Simulation summary

[r²SCAN ΔSCF] a-InGaZnO4 at a low density of 4.75 g/cm³, nearest metal to an H on metal at an O vacancy holding one H (charge +1) (remark: not checked against measurements; a learned potential made the glass): 1σ spread of the Zn 2p core-level binding-energy shift over 4 sites where that atom is Zn = 0.26 eV